First-principles data

Compound, Space group, Method, ΔH_f [eV per atom]
Sr2Cr2O5, "Pbam, No. 55", PBE+U, -2.65